Simulation summary

| Crystal | Case | Functional | Remark | Bond distance R(Al–C) [Å] | Shortest adsorbate–surface Al–O distance [Å] | Longest Al–O bond length to the surface [Å] | Δz above the uppermost heavy atom of the adsorbate-free surface [Å] |
|---|---|---|---|---|---|---|---|
| bare anatase TiO2(101) | Al atom (in CH3Al; bonded to C, and to 3 O of the surface) of the adsorbed product of the step AlMe2* → AlMe* + Me* (earlier: AlMe3 monomer dissociates at its bond to Me), coverage 0.86 per nm² | r²SCAN+rVV10 | the product may have lower forms | 1.95 | 1.78 | 1.86 | 0.5 |